Formula	Space group	Functional	Interband ε2 (0.5 eV)	Interband ε2 (0.75 eV)	Interband ε2 (1 eV)	Interband ε2 (1.25 eV)	Interband ε2 (1.5 eV)	Interband ε2 (2 eV)
Ti2CP	P63/mmc	DFT (r2SCAN)	19	14	14	16	18	18